Calculated properties

Crystal, System, Functional, Remark, ΔE_ads (negative for stable adsorption) [eV], Shift in adsorption energy vs. the clean surface (positive if weaker) [eV]
Al(CH3CH(CH2)CH3)3 adsorbed on Al/Sc-terminated Al3Sc(111) precovered with 10.3 Sc per nm², 2.03 nm² of surface per periodic cell, optB88-vdW//rev-vdW-DF2, the same calculation in rev-vdW-DF2 missed its lab check on clean surfaces; the surface itself rearranges, -3.28, -1.60